Calculated properties

DFT (r2SCAN) gives In₂Mg₂S₅ (space group P3̄m1) an electronic permittivity by r2SCAN of 5.26. DFT (r2SCAN) predicts that LiNO₂·H₂O (space group P2₁/c) has an electronic permittivity by r2SCAN of 2.18. DFT (r2SCAN) predicts that Ag₂CaS₂ (space group P3̄m1) has an electronic permittivity by r2SCAN of 6.46. DFT (r2SCAN) gives CdNa₂Te₂ (space group Ibam) an electronic permittivity by r2SCAN of 5.57. DFT (r2SCAN) gives chalcopyrite copper gallium ditelluride an electronic permittivity by r2SCAN of 11.52. Experiment gives CuGaTe2 (I-42d) an electronic permittivity of 8 (chalcopyrite, from refractive index squared). DFT (r2SCAN) gives KAlO2 (space group I-42d) an electronic permittivity by r2SCAN of 2.59. DFT (r2SCAN) predicts that alpha-magnesium silver antimonide has an electronic permittivity by r2SCAN of 20.48. DFT (r2SCAN) gives BaS₂Zn (space group Pnma) an electronic permittivity by r2SCAN of 5.29. DFT (r2SCAN) gives orthorhombic ZnGeN2 (space group Pna21) an electronic permittivity by r2SCAN of 5.54. DFT (r2SCAN) gives AgIn₅S₈ (space group F4̄3m) an electronic permittivity by r2SCAN of 7.07. DFT (r2SCAN) predicts that Ba₅Mo₄O₁₈Sn (space group C2) has an electronic permittivity by r2SCAN of 3.99. DFT (r2SCAN) predicts that HfO₄Sn (space group P2/c) has an electronic permittivity by r2SCAN of 4.23.